Calculated properties

compound & system & method & remark & result \\
\hline
a-InZnO (In:Zn = 1:5) & Zn atom (bonded to 5 O at 1.95 to 2.21 Å), defect-free, quenched sample 6 & HSE06 on r2SCAN geometries & such values missed their lab check; a learned potential made the glass; the sign means little, as η is near 1 & ⁶⁷Zn quadrupole coupling constant (C_Q) 9.3 MHz \\
a-GaZnO (Ga:Zn = 1:5) & Zn atom (bonded to 4 O; 3.33 Å from the defect) at an O vacancy holding one H (charge -1; as H on metal; the missing O was bonded to 2 Ga and 1 Zn; nearest metals Ga at 1.4 Å, Ga at 1.6 Å, Zn at 1.7 Å, Zn at 3.2 Å and Zn at 3.3 Å) & LAK on r2SCAN geometries & such values missed their lab check; a learned potential made the glass; it may ionize in a larger cell; metals trap two of the electrons, and in HSE06 such forms are almost never as stable as charge +1; the sign means little, as η is near 1 & ⁶⁷Zn quadrupole coupling constant (C_Q) 14.8 MHz \\
amorphous Ga-Zn oxide (Ga:Zn = 1:1) & Zn atom (bonded to 4 O; 3.33 Å from the defect) at an O vacancy (charge 0; the missing O was bonded to 1 Ga and 2 Zn; nearest metals Ga at 1.5 Å, Zn at 1.8 Å, Zn at 2.1 Å, Ga at 2.8 Å and Ga at 3.3 Å) & DFT-r2SCAN & such values missed their lab check; a learned potential made the glass & ⁶⁷Zn quadrupole coupling constant (C_Q) 21.1 MHz; electric-field-gradient (EFG) asymmetry η 0.69 \\
a-InZnO (In:Zn = 1:1) & Zn atom (bonded to 3 O; to 4 O without the defect; 1.85 Å from the defect) at an O vacancy with one H 2.3 Å away (charge -1; as H on metal; the missing O was bonded to 1 In and 3 Zn; the metals nearest to the vacant site are In at 1.5 Å, Zn at 1.7 Å, Zn at 1.9 Å, Zn at 2.4 Å and Zn at 3.4 Å) & DFT-r2SCAN & such values missed their lab check; a learned potential made the glass; it may ionize in a larger cell; metals trap two of the electrons, and in HSE06 such forms are almost never as stable as charge +1 & ⁶⁷Zn quadrupole coupling constant (C_Q) 22.0 MHz; electric-field-gradient (EFG) asymmetry η 0.02 \\
a-In–Ga–Zn–O with cation ratio In:Ga:Zn = 2:1:3 & Zn atom (bonded to 4 O; 2.98 Å from the defect) at an O vacancy with one H 2.2 Å away (charge -1; as H on metal; the missing O was bonded to 1 Ga and 2 Zn; the metals nearest to the vacant site are In at 1.6 Å, In at 1.8 Å, Ga at 2.5 Å, Zn at 2.6 Å and Zn at 3.2 Å) & LAK on r2SCAN geometries & such values missed their lab check; a learned potential made the glass; the structure isn't a minimum in HSE06; metals trap two of the electrons, and in HSE06 such forms are almost never as stable as charge +1; includes a lasting rearrangement of the glass & ⁶⁷Zn quadrupole coupling constant (C_Q) 23.7 MHz \\
a-GaZnO (Ga:Zn = 1:2) & Zn atom (bonded to 4 O at 1.87 to 2.03 Å), defect-free, quenched sample 3 & DFT-r2SCAN & such values missed their lab check; a learned potential made the glass; the sign means little, as η is near 1 & ⁶⁷Zn quadrupole coupling constant (C_Q) -15.7 MHz; electric-field-gradient (EFG) asymmetry η 0.98 \\
amorphous In-Ga-Zn oxide (In:Ga:Zn = 1:1:4) & Zn atom (bonded to 4 O at 1.90 to 2.13 Å), defect-free, quenched sample 5 & DFT-r2SCAN & such values missed their lab check; a learned potential made the glass & ⁶⁷Zn quadrupole coupling constant (C_Q) 46.3 MHz; electric-field-gradient (EFG) asymmetry η 0.23 \\
a-GaZnO (Ga:Zn = 2:1) & Zn atom (bonded to 4 O; 3.41 Å from the defect) at interstitial H (charge +1; as a hydroxyl; nearest metals Zn at 2.4 Å, Zn at 2.5 Å, Ga at 2.6 Å, Zn at 2.7 Å and Ga at 3.0 Å) & LAK on r2SCAN geometries & such values missed their lab check; a learned potential made the glass; includes a lasting rearrangement of the glass & ⁶⁷Zn quadrupole coupling constant (C_Q) -27.4 MHz \\
a-In–Ga–Zn–O with cation ratio In:Ga:Zn = 1:2:1 & Zn atom (bonded to 4 O; 3.89 Å from the defect) at an O vacancy (charge 0; the missing O was bonded to 1 In, 1 Ga and 1 Zn; nearest metals Ga at 1.6 Å, Zn at 1.8 Å, In at 2.5 Å, Zn at 3.2 Å and Ga at 3.3 Å) & LAK on r2SCAN geometries & such values missed their lab check; a learned potential made the glass & ⁶⁷Zn quadrupole coupling constant (C_Q) 24.4 MHz \\
a-InZnO (In:Zn = 1:3) & Zn atom (bonded to 4 O at 1.88 to 1.96 Å), defect-free, quenched sample 6 & DFT-r2SCAN & such values missed their lab check; a learned potential made the glass; the sign means little, as η is near 1 & ⁶⁷Zn quadrupole coupling constant (C_Q) -14.6 MHz; electric-field-gradient (EFG) asymmetry η 0.93 \\
a-InZnO (In:Zn = 1:2) & Zn atom (bonded to 4 O at 1.88 to 2.07 Å), defect-free, quenched sample 4 & HSE06 on r2SCAN geometries & such values missed their lab check; a learned potential made the glass & ⁶⁷Zn quadrupole coupling constant (C_Q) 31.0 MHz \\
a-In–Ga–Zn–O with cation ratio In:Ga:Zn = 2:3:1 & Zn atom (bonded to 4 O; 3.82 Å from the defect) at an O vacancy (charge 0; the missing O was bonded to 2 Ga and 1 Zn; nearest metals Ga at 1.6 Å, Ga at 1.7 Å, Zn at 2.7 Å, Ga at 3.4 Å and Zn at 3.5 Å) & LAK on r2SCAN geometries & such values missed their lab check; a learned potential made the glass & ⁶⁷Zn quadrupole coupling constant (C_Q) 34.8 MHz \\
a-InZnO (In:Zn = 2:1) & Zn atom (bonded to 5 O; to 4 O without the defect; 2.64 Å from the defect) at interstitial H (charge -1; as a hydroxyl; nearest metals Zn at 2.4 Å, In at 2.5 Å, Zn at 2.6 Å, In at 2.8 Å and In at 3.1 Å) & DFT-r2SCAN & such values missed their lab check; a learned potential made the glass; metals trap two of the electrons, and in HSE06 such forms are almost never as stable as charge +1; includes a lasting rearrangement of the glass & ⁶⁷Zn quadrupole coupling constant (C_Q) 22.2 MHz; electric-field-gradient (EFG) asymmetry η 0.39 \\
a-In–Ga–Zn–O with cation ratio In:Ga:Zn = 5:1:6 & Zn atom (bonded to 4 O at 1.90 to 2.07 Å), defect-free, quenched sample 7 & DFT-r2SCAN & such values missed their lab check; a learned potential made the glass & ⁶⁷Zn quadrupole coupling constant (C_Q) 32.9 MHz; electric-field-gradient (EFG) asymmetry η 0.59 \\
a-GaZnO (Ga:Zn = 5:1) & Zn atom (bonded to 5 O at 2.02 to 2.16 Å), defect-free, quenched sample 7 & HSE06 on r2SCAN geometries & such values missed their lab check; a learned potential made the glass & ⁶⁷Zn quadrupole coupling constant (C_Q) 25.4 MHz \\